With HSE06+D3, we obtain for C$_{34}$H$_{44}$ in P$\bar{1}$ (at 4.5 GPa) (remark: doubtful) a m$_h$* (harmonic average over directions) of 3.471 mₑ.
Calculations on α-PbO2-type SnO$_2$ in Pbcn with hybrid DFT (HSE06) (remark: doubtful) yield a m$_h$* (harmonic average over directions) of 1.504 mₑ.
With DFT (r2SCAN), we obtain for Be1 Ge1 P4 Sn1 Zn1 in Ama2 (remark: doubtful: the gap is so narrow that the bands may be inverted) a m$_h$* (harmonic average over directions) of 0.203 mₑ.
Calculations on HfTi3O8 in Immm (-0.8% uniaxial strain along [100]) with DFT (PBEsol) yield a m$_h$* (harmonic average over directions) of 2.751 mₑ, an energy relative to the unstrained structure of 0.855 meV per atom and a stress along the uniaxial loading direction (positive for tension) of -3.159 GPa.
With DFT (PBEsol), we obtain for B2 Pb1 S6 Sr1 in R$\bar{3}$ (remark: doubtful) a m$_h$* (harmonic average over directions) of 0.593 mₑ.
Calculations on As2 Cd1 Co1 Mg1 O8 in P1 (-0.8% biaxial strain in the (001) plane) with DFT (r2SCAN) (remark: doubtful) yield a m$_h$* (harmonic average over directions) of 5.165 mₑ.
With AM05, we obtain for Zn4SSe3 in Amm2 a m$_h$* (harmonic average over directions) of 0.272 mₑ.
With LAK, we obtain for CsTaSb2O8 in C2/m (remark: doubtful) a m$_h$* (harmonic average over directions) of 2.564 mₑ.
Calculations on ordered Sc$_2$S$_{1.5}$Te$_{1.5}$ in Cm with DFT (LDA) (remark: doubtful: the gap is so narrow that the bands may be inverted) yield a m$_h$* (harmonic average over directions) of 0.360 mₑ.
With r2SCAN-L, we obtain for tetragonal YNbO$_4$ in I4$_1$/a a m$_h$* (harmonic average over directions) of 2.165 mₑ and a median optical transition energy of 7.919 eV.
Calculations on As4 Cs1 N3 O6 in P6/mmm (+3.6% shear strain between [1-100] and [11-20]) with GAM (remark: doubtful) yield a m$_h$* (harmonic average over directions) of 2.972 mₑ.
With DFT (PBEsol), we obtain for Cl1 F3 H2 Li6 in Cm (remark: doubtful) a m$_h$* (harmonic average over directions) of 1.614 mₑ.